{"compound": "ZrSe2", "space_group": "#166", "method": "rev-vdW-DF2", "ΔHf [eV atom⁻¹]": -1.35}
{"compound": "La3Ag2NiGa2Sn", "space_group": "#46", "method": "r2SCAN", "ΔHf [eV atom⁻¹]": -0.52}
{"compound": "MoPd2", "space_group": "Immm", "method": "SevenNet-0 (machine-learned potential)", "ΔHf [eV atom⁻¹]": -0.13}
{"compound": "Ni3Zn3Ga2", "space_group": "#47", "method": "LDA", "remark": "doubtful: it includes the strain energy of another functional's geometry", "ΔHf [eV atom⁻¹]": -0.26}
{"compound": "V3Rh3Co2", "space_group": "#71", "method": "N12", "remark": "doubtful: it includes the strain energy of another functional's geometry", "ΔHf [eV atom⁻¹]": -0.25}
{"compound": "NbRe3Se6Te2", "space_group": "P3m1", "method": "PET-OMAD-S (machine-learned potential)", "remark": "doubtful: it includes the strain energy of another functional's geometry", "ΔHf [eV atom⁻¹]": -0.18}
{"compound": "W4CoP", "space_group": "#124", "method": "optB88-vdW", "ΔHf [eV atom⁻¹]": -0.07}
{"compound": "Mg2SbPO6", "space_group": "Cmcm", "method": "r2SCAN", "ΔHf [eV atom⁻¹]": -2.57}